First-principles data

3C-carborundum (F-43m), substitutional boron on the silicon site by DD-RSH-CAM (remark: this charge state isn't settled) → nearest-neighbour B–C distance, charge state 0 1.74 Å, displacement of B from the lattice site in charge state 0 0.02 Å